| formula | symmetry | case | observed | theory | result |
|---|---|---|---|---|---|
| CrVO4-type InO4P | - | - | density = 4.828 g/cm³ (orthorhombic) | DFT (r2SCAN) | ρ_calc 4.78 g/cm3; energy relative to the most stable decomposition products -60 meV/atom; E_coh 5.11 eV/atom |
| pyrochlore Ca2O7Ru2 | - | - | - | DFT (r2SCAN) | ρ_calc 4.94 g/cm3; energy relative to the most stable decomposition products 6 meV/atom; E_coh 5.31 eV/atom |
| Y2Pt2Pb | P4/mbm | - | - | DFT (PBE) | ρ_calc 11.25 g/cm3; energy relative to the most stable decomposition products -27 meV/atom; E_coh 5.52 eV/atom; DOS(EF) 0.50 per eV per atom |
| Al3C3Zr | #187 | - | - | DFT (r2SCAN) | ρ_calc 4.23 g/cm3; energy relative to the most stable decomposition products 39 meV/atom; E_coh 6.04 eV/atom; DOS(EF) 0.16 per eV per atom |
| Sb2SeTe2 | #166 | - | - | r2SCAN+D4 | ρ_calc 6.18 g/cm3; energy relative to the most stable decomposition products 39 meV/atom |
| GeHfRu2 | #225 | - | - | DFT (r2SCAN) | ρ_calc 12.54 g/cm3; energy relative to the most stable decomposition products -83 meV/atom; E_coh 6.40 eV/atom |
| AgLiO2 | #12 | - | - | DFT (PBEsol) | ρ_calc 5.67 g/cm3 |
| FeS | I-4m2 | - | FeS (P-62c): density = 4.84 g/cm³ (given as specific gravity); FeS (phase not stated): cohesive energy = 792 kJ/mol (heats of formation) | DFT (r2SCAN) | ρ_calc 3.87 g/cm3; E_coh 4.31 eV/atom |
| Ca2BN2(N3) | C2/m | - | - | DFT (r2SCAN) | ρ_calc 2.18 g/cm3; energy relative to the most stable decomposition products 42 meV/atom; E_coh 5.13 eV/atom |
| B2IrMo2 | #58 | non-spin-polarized | - | DFT (r2SCAN) | ρ_calc 12.04 g/cm3; E_coh 6.58 eV/atom; DOS(EF) 0.47 per eV per atom |
| F4KMo | #5 | - | - | DFT (r2SCAN) | ρ_calc 3.43 g/cm3; energy relative to the most stable decomposition products 69 meV/atom; E_coh 4.41 eV/atom |
| Al3Si2Y2 | #12 | - | - | DFT (PBE) | ρ_calc 3.89 g/cm3; energy relative to the most stable decomposition products -11 meV/atom; E_coh 4.53 eV/atom; DOS(EF) 0.29 per eV per atom |